Calculated properties

| Formula | Symmetry | Case | Functional | Remark | Result |
|---|---|---|---|---|---|
| overlayer of NO on the Si-terminated hexagonal MoSi2(10-11) surface | - | in-plane cell area 1.07 nm² | optB88-vdW//rev-vdW-DF2 | not checked against measurements; at best metastable in rev-vdW-DF2 | coverage-averaged adsorption energy at 0.9/nm², per adsorbate, negative when stable -2.54 eV |
| gas-phase dissociative electron attachment e⁻ + SiCl3(OiPr) → SiCl2(OiPr) + Cl⁻ | - | - | r2SCAN-D4//ωB97X-D3(BJ) | not checked against measurements | thermodynamic threshold energy at 0 K 1.12 eV |
| interstitial Sn in amorphous Ru37Ta37N26 | - | initially placed in the largest voids and relaxed, averaged over sites | r²SCAN | not checked against measurements; a learned potential made the glass | E_sol (ref. bulk Sn) 1.89 eV |
| clean Cu(111) surface | - | reaction [C2H4S]H* + RuO4 → [C2H4S]ORuO2(OH)* at a full inhibitor layer of ethanethiol (bound by EtSH → C2H5S* + ½ H2; 6.1 per nm²), in-plane cell area 1.48 nm², pressure of the gas 10 Pa | transition-state theory on optB88-vdW//r2SCAN+rVV10 | not checked against measurements; each molecule is taken to wait as the bound ion; the adsorbed precursor is ionized, so this holds only at about one per cell; with estimated vibrations | Arrhenius activation energy of the reaction from the adsorbed state at 250 °C 1.11 eV; log10 of the rate constant from the adsorbed state in s⁻¹ at 250 °C 0.9 |
| reaction Ru(acac)2(CO)2* → Ru(CH3C(O)CHC(CH2)O)(acac)(CO)2* + H* on Ru(0001) precovered with 13.2 Al per nm² | - | 1.59 nm² cell, acac: acetylacetonate | r2SCAN+rVV10//rev-vdW-DF2 | the same calculation in rev-vdW-DF2 missed its lab check on clean surfaces' barriers; the surface itself rearranges; the search may have missed a lower arrangement of the layer; it binds differently on the clean surface | transition-state energy relative to that on the clean surface, both referenced to the gas phase 1.06 eV |
| product adduct in the gas-phase ligand-exchange reaction of AlH(CH3)2 with Zn(C2H5)2 to give Al(C2H5)(CH3)2 and ZnH(C2H5) | - | S = 0 | ωB97X-D3(BJ) | - | r_Zn–H (bond formed during the reaction) 1.68 angstrom; Zn–H Mayer BO (bond made in the reaction) 0.61 |
| F-passivated 2×1 Si(100) surface with each dimer atom capped by a single F | - | one impact of a neutral 25 eV Ar atom, incident along the normal, aimed at a point 0.1 Å from the highest Si atom, on a line that passes 0.59 Å from F 1.5 Å above the top and 0.10 Å from Si at the top, slab at 0 K | r2SCAN+rVV10 on r2SCAN geometries | not checked against measurements; one trajectory, not a mean | lasting change in total energy on going from the undisturbed target and free incident particle to the relaxed target plus any departed particles at rest 3.09 eV |
| Al adatom on free-standing single-layer 1H-MoS2 containing three empty S columns about one ring | - | at the highest point of the minimum-energy path through the sheet | r2SCAN+rVV10 | - | d_⊥ from the sheet mid-plane 0.16 angstrom; Bader charge on the Al atom 1.44 e; Hirshfeld-partitioned spin magnetization on Al 0.06 μ_B; net spin moment 1 μ_B; distance of closest approach between Al and Mo atoms 2.34 angstrom; sheet distortion energy (E_dist) 2.00 eV |
| gaseous RuHF2⁻ | - | anion of: difluorohydridoruthenium | ωB97M-V//ωB97X-D3(BJ) | - | GS spin multiplicity 3 |
| hydroxylated (101) surface of α-cristobalite SiO2 with 4.9 single silanol groups nm⁻² | - | etch step (*O)3Si(OH) + HF(g) + H2O(g) → (*O)3SiF + H2O(g) + H2O(g) (HF replacing OH, with H2O as the proton's relay), surface area of 1.63 nm² per cell | r2SCAN+rVV10 | - | length of the newly formed Si-F bond in the product 1.57 angstrom |
| AlN(10-10), with one F on each top Al and one H on each top N, after adsorbing 2.2 HF per nm² | - | surface area of 0.93 nm² per cell | r2SCAN+rVV10 | a rebuilt layer, which a real surface needn't reach; from a provisional projection | mean ICOHP for H-N pairs where the added H binds to 1 N -8.73 eV; mean hydrogen–nitrogen bond order (ICOBI) for added hydrogen bound to 1 N 0.85 |
| ligand redistribution BCl3(g) + SiH2I2(g) → BCl2I(g) + SiH2ClI(g) | - | - | ωB97M-V//ωB97X-D3(BJ) | not checked against measurements | 298 K activation enthalpy for the singlet channel measured from the separated-reactant asymptote 122.8 kJ/mol |
| the aqueous cleavage of the Si-O bond of Si(OSiH3)(OH)2-OSiH3 (a cluster model of SiO2) by H3PO4 | - | 3 further explicit waters, etchant at 1 mol/L, associative path | ωB97M-V/SMD//B3LYP-D4 | this method missed its lab check | overall free-energy barrier ΔG‡ (25 °C, largest climb from the reactants or any earlier minimum) 69.4 kJ/mol; log10(k_Eyring/s⁻¹) per bond at 25 °C with 1 mol/L etchant 0.6; log10 k_Eyring (second order, per bond, k in L mol⁻¹ s⁻¹, dilute limit, 25 °C) 0.6 |
| the aqueous cleavage of the Ge-Si bond of GeH(SiH3)2-SiH3 (a cluster model of SiGe) by OH⁻ | - | 3 further explicit waters, etchant at 1 mol/L, direct path with no adduct | ωB97M-V/C-PCM//B3LYP-D4 | this method missed its lab check; the change with temperature is unreliable; ωB97M-V's barriers for Ge and SiGe are far above those from measured etch rates | log10(k_Eyring/s⁻¹) per bond at 80 °C with 1 mol/L etchant -6.8 |
| isolated slab with 4 metal-atom layers built from bulk ferroelectric Pca21 Hf0.5Zr0.5O2 in the (101) orientation | - | c as the polar axis, Hf layers alternating with Zr layers, 37 Å² surface cell with 1 H⁺ bound to the negative side and 1 OH⁻ to the positive side | PBEsol on r2SCAN+rVV10 geometries | not checked against measurements; sensitive to the arrangement of H | vacuum level step across the film (positive-polarization side minus negative-polarization side) -0.24 eV |
| a-Ta2O5 with 4.7 surface OH sites per nm² | - | etch step *Ta + *OH + HF(g) → *Ta-F + H2O(g) (HF turning OH into H2O), at a site with one Ta that starts bonded to O at 1.88, O at 1.93, O at 1.98, O at 2.01, O at 2.02 and O at 2.14 Å, 1.27 nm² cell | HSE06-D3(BJ)//r2SCAN+rVV10 | one patch of a glass that a learned potential made; the surface is metastable, as it has a lower form | computed E_gap (thin slab, incl. surface states, before reaction) 4.80 eV; E_HOMO − E_vac of the slab before reaction -7.42 eV; pre-reaction lowest unoccupied energy level of the slab with respect to vacuum -2.62 eV; computed thin-slab band gap including surface states after the reaction step and removal of any gaseous product 4.76 eV; vacuum-referenced energy of the slab's highest occupied state after reaction and desorption of any volatile product -7.75 eV; position of the slab's lowest empty electronic level after the step and loss of any gaseous product (vacuum level set to zero) -2.99 eV |
| amorphous InGaZnO4 | - | O atom (bonded to 1 In and 2 Ga at 1.85 to 2.10 Å) (the lower in coupling of 2 such), defect-free, quenched sample 2 | HSE06 on r2SCAN geometries | such values missed their lab check; a learned potential made the glass | C_Q (e²qQ/h) of ¹⁷O 5.34 MHz |
| polar o-ZrO2 with 3.12% of the cations replaced by Ti | - | zero stress, one Zr31TiO64 special quasirandom structure (SQS) | r2SCAN+rVV10 | - | effective coordination number (ECN) of Ti 5.8; average first-shell bond length of Ti 2.013 angstrom; effective coordination number (ECN) of Zr 6.7; average first-shell bond length of Zr 2.145 angstrom; effective coordination number (ECN) of O 3.4; average first-shell bond length of O 2.139 angstrom |
| amorphous In-Ga-Zn oxide (In:Ga:Zn = 5:1:6) | - | Zn atom (bonded to 4 O; 2.33 Å from the defect) at interstitial H (charge -1; as a hydroxyl; nearest metals Zn at 2.3 Å, In at 2.6 Å, In at 2.8 Å, Zn at 2.9 Å and In at 2.9 Å) | r²SCAN | not checked against measurements; a learned potential made the glass; it may ionize in a larger cell; metals trap two of the electrons, and in HSE06 such forms are almost never as stable as charge +1; without the cell's charged background, about 0.2 eV higher per unit of positive charge; with the core hole its sign may differ | initial-state Zn 1s core-level binding energy shift relative to the Zn average in the defect-free film 0.16 eV; defect-induced initial-state shift in the Zn 1s binding energy of the same atom 0.01 eV |
| thermal ALD of Rh on Rh(111) from [RhCl(CO)2]2, then HI, then H2 | - | doses: 10 Pa for 2 s then 100 Pa for 10 s then 100 Pa for 10 s, with 5 s purges | a mean-field microkinetic model on r2SCAN+rVV10//rev-vdW-DF2 (worse than guessing on published processes) | this model missed its lab check; the model has no sink for the precursor's carbon, so any that stays limits growth; no sign that the precursor is stable; the slab's lower magnetic state isn't used | highest temperature of the ALD window, scanned from 50 to 400 °C 325 °C |
| the gas-phase dissociative ionization e⁻ + GeEt4 → GeEt3⁺ + C2H5 + 2 e⁻ | - | - | r2SCAN-D4//ωB97X-D3(BJ) | not checked against measurements | thermodynamic threshold energy at 0 K 9.08 eV |
| Mo in place of one Si atom 5.1 Å below the Si-terminated C49-TiSi2(021) surface | - | axes a < c < b | r2SCAN+rVV10 on rescaled rev-vdW-DF2 geometries | the same calculation in rev-vdW-DF2 missed its lab check on pure metals; the real surface would probably be partly covered by its own adatoms | Mo-for-Si substitution energy vs. solid molybdenum and silicon 2.29 eV |
| gas-phase reaction PBr3 + H2O → PBr2(OH) + HBr | - | - | PBE0-D3(BJ) | not checked against measurements; the barrier from the reactants' complex may be much higher | ΔH^‡ at 298 K for one step, referenced to isolated reactants 167.8 kJ/mol; Eyring activation entropy of one step at 298 K and 1 bar, with separated reactants as reference -141 J/(mol K) |
| the aqueous cleavage of the Ti-O bond of TiF3-OTi(OH)3 (a cluster model of TiO2) by H3PO4 | - | 3 further explicit waters, etchant at 1 mol/L, a path on which the metal first binds the new group | PBE0-D3(BJ)/SMD//B3LYP-D4 | this method missed its lab check; includes the metal's uptake of water; the metal may hold too few waters; forms with a further bridge, which can be much lower, were left out | free energy of the pre-reaction complex with respect to the isolated reactants at 25 °C -18.2 kJ/mol; first transition-state free energy with respect to infinitely separated reactants (titanium–oxygen bond formation and hydrogen transfer, 25 °C) 3.9 kJ/mol; Gibbs energy change at 25 °C from the separated reactants to the first intermediate (bond uncleaved, metal bearing a new group other than water) -36.2 kJ/mol; Gibbs free energy change from the isolated reactants to the second transition state (hydrogen transfer) at 25 °C -17.7 kJ/mol; G_rel of intermediate 2 after coordination of a new non-water ligand to the metal and before bond cleavage (25 °C, reference: separated reactants) -19.9 kJ/mol; TS3 free energy vs. free reactants (Ti-O bond rupture, 25 °C) 8.8 kJ/mol |
| reaction Ir(acac)(CO)2* → Ir(acac)(CO)* + CO* on Ir(211) | - | acac: acetylacetonate | optB88-vdW//rev-vdW-DF2 | this method puts whole depositions too far uphill | reaction energy relative to isolated adsorbed species, without coadsorbate interactions -0.56 eV |
| SiH3CH2CHCH2 adsorbed on Si-terminated NiSi2(111) | - | - | rev-vdW-DF2 | - | shortest C–Si bond length between adsorbate and surface 1.95 angstrom; longest carbon-carbon bond length in the adsorbate 1.57 angstrom; C–Si bond length in the adsorbate 1.89 angstrom; Si–H bond length in the adsorbate 1.49 angstrom |
| perovskite-type BaZrO3 | - | I4/mcm phase, (001) film, biaxial strain of -1%, a ≤ b in pseudocubic notation | PBEsol | the same calculation in PBEsol on the r2SCAN+rVV10 structure missed its lab check | clamped-ion permittivity ε_∞,a 4.93; ε^∞_bb 4.93; optical dielectric constant along the c axis 4.99 |
| Ge dangling bond with mixed back-bonding (two Si, one Ge) near SiO2-covered relaxed Si0.5Ge0.5(001) | - | 0.9 Å into the Si0.5Ge0.5 from interface 1, total charge 0, reaction: Ge• + H2O → Ge-OH + H | r²SCAN | one path at one site in one model; the released atom ends up bonded, not free; not checked against measurements | forward reaction barrier 0.94 eV |
| interstitial H in amorphous Ga-Zn oxide (Ga:Zn = 1:1) | - | charge -1, with H bonded to Zn at 1.66 Å, Zn at 1.88 Å, and 2.56 Å from the nearest O | r²SCAN | a learned potential made the glass; this method's wavenumbers just missed their lab check | highest harmonic wavenumber of H 1426 cm⁻¹; Bader charge on H -0.45 e |
| fragmentation of gaseous MoO(OH) into MoO and OH⁻ upon electron capture | - | - | B2GP-PLYP-D3(BJ)//ωB97X-D3(BJ) | not checked against measurements | thermodynamic threshold energy at 0 K 3.30 eV |
| Al2O3 on InGaZnO4 (both amorphous) | - | O vacancy with added 2 F (charge 0; 5.6 Å into the amorphous Al2O3 from the interface; nearest its centre are F at 1.4 Å, Al at 1.7 Å and O at 1.9 Å) in a stack | PBEsol on HSE06 geometries | atoms' shifts narrowly missed their lab check; one small model of the interface | initial-state contribution to the defect-induced Al 2p binding-energy shift of an atom 2.8 Å from the defect's center 0.39 eV; initial-state contribution to the defect-induced O 1s binding-energy shift of an atom 3.0 Å from the defect's center -0.42 eV; initial-state contribution to the defect-induced O 1s binding-energy shift of an atom 3.1 Å from the defect's center -0.02 eV; initial-state contribution to the defect-induced O 1s binding-energy shift of an atom 3.3 Å from the defect's center 0.30 eV; initial-state contribution to the defect-induced O 1s binding-energy shift of an atom 3.7 Å from the defect's center 0.04 eV; initial-state contribution to the defect-induced O 1s binding-energy shift of an atom 3.9 Å from the defect's center 0.10 eV |
| zirconium oxide (ZrO2) | P4_2/nmc | tungsten dopant on a zirconium site | r2SCAN with HSE06 band edges | such peaks were too low in GaN | emission peak energy for radiative hole capture in charge state +1 2.42 eV |